Simulation summary

* gaseous SiH2Me2, name: dimethylsilane: ωB97M-V//ωB97X-D3(BJ) ΔE<sub>relax</sub> (cation, neutral geometry → cation geometry) -1.03 eV
* InGaZnO<sub>4</sub> (amorphous, quench rate = 270 K/ps), Zn atom (bonded to 4 O; 3.71 Å from the defect) at an O vacancy holding two H (charge 0; as two H on metals; the missing O was bonded to 3 Zn; nearest metals Zn at 1.6 Å, Zn at 2.1 Å, Zn at 2.3 Å, Zn at 3.1 Å and In at 3.7 Å): r²SCAN (remark: not checked against measurements; a learned potential made the glass; with the core hole its sign may differ) initial-state Zn 1s core-level binding energy shift relative to the Zn average in the defect-free film 0.14 eV, initial-state zinc 1s core-electron binding energy minus that of the same atom without the defect 0.18 eV